Simulation summary

| formula | case | theory | remark | result |
|---|---|---|---|---|
| amorphous SiO₂ film surface carrying 4.1 fluorine atoms per nm² | ligand transfer F* + NbCl5 → Cl* + NbFCl4, which hands Cl to a top Si atom (originally bonded to 3 O and 1 F), 1.45 nm² cell | rev-vdW-DF2//r2SCAN+rVV10 | not checked against measurements; one patch of a glass that a learned potential made; the surface is metastable, as it has a lower form | reactant adsorption energy before reaction (negative means binding) -0.53 eV; reaction energy at infinite separation of both reactants and products 0.30 eV; ΔE from separated reactants to adsorbed products, prior to desorption 0.00 eV; product desorption energy 0.31 eV |
| bare Au(111) | etch step CH3F(g) → CH3 (on 1 Au) + F (on 2 Au) (CH3F breaking its C-F bond), 1.16 nm² cell | RPBE//r2SCAN+rVV10 | not checked against measurements | reactant adsorption energy before reaction (negative means binding) 0.16 eV; energy change from the separated reactants to the product 1.42 eV |
| β-Si₃N₄(0001) at a coverage of 6.0 F nm⁻² plus 6.0 NH nm⁻² | ligand transfer F* + SiHCl(CH3)2 → Cl* + SiHF(CH3)2, which hands Cl to a top Si atom (originally bonded to 3 N and 1 F), 1.50 nm² cell | HSE06-D3(BJ)//r2SCAN+rVV10 | not checked against measurements | reactant adsorption energy before reaction (negative means binding) -0.60 eV; reaction energy at infinite separation of both reactants and products 0.18 eV; ΔE from separated reactants to adsorbed products, prior to desorption -0.31 eV; product desorption energy 0.50 eV |
| bare Si(100) surface, p(2×2) buckled-dimer reconstruction | reaction H2O → OH* + H* (dissociative adsorption), 1.18 nm² cell | RPBE//r2SCAN+rVV10 | not checked against measurements | E_ads before reaction (negative = bound) -0.45 eV; reaction energy from separated reactants to product at the most stable site found -2.10 eV |
| clean Ge(001)-2×1 | reaction H2Se(g) → SeH* + H* (dissociative adsorption) at the two atoms of one dimer (bare Ge and bare Ge), 2.56 nm² cell | RPBE//r2SCAN+rVV10 | not checked against measurements | reactant adsorption energy (negative if bound) -0.32 eV; energy change on going from the separated reactants to the product -1.20 eV |
| 4H-SiC(0001) with 1 ML OH (one per top Si atom) | reaction O-H* + Ti(NMe2)4 → O-Ti(NMe2)3* + HNMe2 (first ligand exchange), 0.98 nm² cell | HSE06-D3(BJ)//r2SCAN+rVV10 | not checked against measurements; on the hexagonally stacked one of this polytype's two terraces | reactant adsorption energy (negative if bound) -0.74 eV; E_rxn (separated products vs. separated reactants) -1.09 eV; energy of the adsorbed products relative to the separated reactants, before desorption -0.68 eV |
| hydroxylated m-HfO₂(1̄11) slab carrying 2.3 terminal OH and 2.3 bridging OH groups per square nanometre | reaction O-AlMe2* + H2O → O-AlMe(OH)* + CH4 (co-reactant's ligand exchange; following O-H* + AlMe3 → O-AlMe2* + CH4; the grafted Al is bonded to one O and one OH of the surface), 1.31 nm² cell | rev-vdW-DF2//r2SCAN+rVV10 | not checked against measurements | E_ads before reaction (negative = bound) -1.28 eV; energy of reaction ΔEr (reactants and products both separated) -2.23 eV; reaction energy ΔEr before product desorption, referenced to the separated reactants -2.45 eV; desorption energy of the gas-phase product 0.22 eV |
| Si0.5Ge0.5(100), with OH on each dimer's Si and H on its Ge, on alternate sides of the row | etch step (*Ge)2(*GeH)Si(OH) + HF(g) → (*Ge)(*GeH)SiF(OH) + *GeH (HF breaking the Si-Ge back bond), at the Si that starts bonded to O at 1.66, Ge at 2.38, Ge at 2.39 and Ge at 2.46 Å, whose 2.38 Å bond breaks, 1.22 nm² cell | RPBE//r2SCAN+rVV10 | not checked against measurements; one random arrangement of the alloy | E_ads of the reactant (negative if bound) -0.35 eV; E_rxn (product minus isolated reactants) -0.15 eV; reaction energy ΔE at the best site identified (product minus isolated reactants) -0.36 eV |
| fluorinated m-ZrO₂(1̄11) with 18.0 F/nm² | ligand transfer F* + BBr3 → Br* + BFBr2, which hands Br to a top Zr atom (originally bonded to 5 F and 3 O), 1.33 nm² cell | HSE06-D3(BJ)//r2SCAN+rVV10 | not checked against measurements; the starting site has a lower form; the surface is metastable, as it has a lower form | reactant adsorption energy before reaction (negative means binding) -0.63 eV; reaction energy at infinite separation of both reactants and products -0.36 eV; ΔE from separated reactants to adsorbed products, prior to desorption -0.25 eV |
| fluorinated α-Al₂O₃ (0001) surface with an F coverage of 10.2 nm⁻² | ligand transfer F* + GeCl4 → Cl* + GeFCl3, which hands Cl to a top Al atom (originally bonded to 2 O and 2 F), 1.37 nm² cell | HSE06-D3(BJ)//r2SCAN+rVV10 | not checked against measurements; the starting site has a lower form | reactant adsorption energy before reaction (negative means binding) -0.48 eV; reaction energy at infinite separation of both reactants and products 0.26 eV; ΔE from separated reactants to adsorbed products, prior to desorption -0.42 eV; product desorption energy 0.67 eV |
| InP(110) surface, no adsorbates or surface termination groups | reaction Ti(NMe2)4 → Ti(NMe2)3* + NMe2* (dissociative adsorption), 1.47 nm² cell | r2SCAN+rVV10 | not checked against measurements | reactant adsorption energy (negative if bound) -1.63 eV; energy change on going from the separated reactants to the product -1.10 eV; ΔE_rxn from the separated reactants to the product, at the most favourable site found -1.16 eV |
| bare TiO₂(101) in the anatase structure | reaction SiCl4 → SiCl3* + Cl* (dissociative adsorption), 1.16 nm² cell | HSE06-D3(BJ)//r2SCAN+rVV10 | not checked against measurements | E_ads before reaction (negative = bound) -0.83 eV; relative energy of the product (non-interacting reactants taken as zero) -1.78 eV |
| H-covered diamond(111) at 1 monolayer (H : top C = 1:1) | etch step (*C)3CH + CF3(g) → (*C)3C• + CHF3(g) (CF3• taking H), 0.88 nm² cell | HSE06-D3(BJ)//r2SCAN+rVV10 with a ωB97M-V cluster correction | not checked against measurements | E_ads of the reactant (negative if bound) -0.15 eV; energy of reaction for infinitely separated reactants and products -0.26 eV; reaction energy before product desorption (relative to isolated reactants) -0.51 eV; desorption energy of the gas-phase product 0.25 eV |